Cd3Pb4S3Se4 (R3m) / DFT-PBEsol / formation energy from the elements -0.5 eV/atom
IrLa4O7 (C2/m) / BEEF-vdW (remark: doubtful: it includes the strain energy of another functional's geometry) / formation energy from the elements -3.0 eV/atom
Cl6MgSn (P312) / DFT-PBEsol / formation energy from the elements -1.3 eV/atom
PbGeBr4 (C2) / rVV10 / formation energy from the elements -1.0 eV/atom
Sc2TeSe (Cm) / SevenNet-l3i5 (machine-learned potential) / formation energy from the elements -1.3 eV/atom
Nb2Si4TaTi (Pmm2) / DFT-PBEsol / formation energy from the elements -0.4 eV/atom
TiV3S2Se4Te2 (P3m1) / rev-vdW-DF2 / formation energy from the elements -0.7 eV/atom
TlYbBr3 (Pm-3m) / DFT-PBEsol (remark: doubtful: two programs disagree under PBEsol) / formation energy from the elements -1.7 eV/atom
Ni2Ru7 (Immm) / DFT-HSE06 (remark: doubtful: it includes the strain energy of another functional's geometry) / formation energy from the elements 0.2 eV/atom
LuMg3N3O3Y2 (C2/m) / AM05 (remark: doubtful: it includes the strain energy of another functional's geometry) / formation energy from the elements -2.2 eV/atom
CoFeSiTi (P4222) / SevenNet-0 (machine-learned potential) / formation energy from the elements -0.6 eV/atom
AlAuSc2 (P4/mmm) / DFT-r2SCAN / formation energy from the elements -0.7 eV/atom
CrIr6Mo (P4/mmm) / MACE-MPA-0 (machine-learned potential) / formation energy from the elements -0.3 eV/atom
In2SnC (P63/mmc) / MACE-MPA-0 (machine-learned potential) / formation energy from the elements 0.7 eV/atom
C4Nb3Ti3 (P3m1) / DFT-HSE06 / formation energy from the elements -0.7 eV/atom
BiLuO4 (P2/c) / DFT-r2SCAN / formation energy from the elements -2.2 eV/atom